Calculated properties

At the HSE06 with spin-orbit coupling where it matters, at 300 K level, ZrTaN3 [Pnma] (carriers: electrons) shows an n-type DOS effective mass md* at the HSE06 level of 1.02 m_e.
At the HSE06 with spin-orbit coupling where it matters, at 300 K level, PdSr2O3 [Immm] shows an n-type DOS effective mass md* at the HSE06 level of 2.20 m_e.
At the HSE06 with spin-orbit coupling where it matters, at 300 K level, Sr3Ga2O6 [P21/c] (carriers: electrons) shows an n-type DOS effective mass md* at the HSE06 level of 0.43 m_e.
According to HSE06 with spin-orbit coupling where it matters, at 300 K, delafossite silver aluminate [R-3m] has an n-type DOS effective mass md* at the HSE06 level of 0.65 m_e.
At the HSE06 with spin-orbit coupling where it matters, at 300 K level, defect chalcopyrite zinc aluminum telluride (carriers: electrons) shows an n-type DOS effective mass md* at the HSE06 level of 0.66 m_e.
According to HSE06 with spin-orbit coupling where it matters, at 300 K, Sr2Mg(BO3)2 [C2/m] has an n-type DOS effective mass md* at the HSE06 level of 0.58 m_e.
At the HSE06 with spin-orbit coupling where it matters, at 300 K level, CdAg2SiO4 [I-4] shows an n-type DOS effective mass md* at the HSE06 level of 0.35 m_e.
At the HSE06 with spin-orbit coupling where it matters, at 300 K level, MgBe2S3 [Cc] (carriers: electrons) shows an n-type DOS effective mass md* at the HSE06 level of 0.40 m_e.
At the HSE06 with spin-orbit coupling where it matters, at 300 K level, La4AgO7 [P-1] (carriers: electrons) (remark: without spin-orbit coupling) shows an n-type DOS effective mass md* at the HSE06 level of 6.93 m_e.
At the HSE06 with spin-orbit coupling where it matters, at 300 K level, barium yttrium oxide [Pnma] shows an n-type DOS effective mass md* at the HSE06 level of 0.70 m_e.
At the HSE06 with spin-orbit coupling where it matters, at 300 K level, cubic aluminum nitride [F-43m] (carriers: electrons) shows an n-type DOS effective mass md* at the HSE06 level of 0.77 m_e.
According to HSE06 with spin-orbit coupling where it matters, at 300 K, calcio-olivine (dicalcium silicate) has an n-type DOS effective mass md* at the HSE06 level of 0.55 m_e.
According to HSE06 with spin-orbit coupling where it matters, at 300 K, pyrochlore cadmium pyroantimonate has an n-type DOS effective mass md* at the HSE06 level of 0.24 m_e.
At the HSE06 with spin-orbit coupling where it matters, at 300 K level, AlGaO3 [Pna2_1] shows an n-type DOS effective mass md* at the HSE06 level of 0.33 m_e.
According to HSE06 with spin-orbit coupling where it matters, at 300 K, barium indium tantalate [Fm-3m] has an n-type DOS effective mass md* at the HSE06 level of 5.73 m_e.
According to HSE06 with spin-orbit coupling where it matters, at 300 K, monoclinic gallium(III) oxide has an n-type DOS effective mass md* at the HSE06 level of 0.27 m_e.